Calculated properties

Within r²SCAN, manganese metagermanate (R3c, No. 161) (external pressure of 2.5 GPa) (remark: not the ground state) is found to have a unit-cell parameter a of 5.126 Å, a unit-cell edge length c of 12.90 Å, a density ρ of 5.956 g/cm3, an average nearest-neighbor distance of 1.914 Å, a shortest center-to-vertex distance in the Ge coordination polyhedron of 1.874 Å and a distance from Ge to its farthest first-shell neighbor of 1.940 Å. In experiments on MnGeO3 (orthopyroxene, Pbca) at ambient pressure, the density is 4.777 g/cm³ (calculated from lattice constants, X-ray diffraction).